Computed values

Sr2TeS in P4/mmm, no. 123 was studied in LDA (remark: doubtful: it includes the strain energy of another functional's geometry), where its ΔE_mix vs. Fm-3m SrS and Fm-3m SrTe equals 104.1 meV atom⁻¹.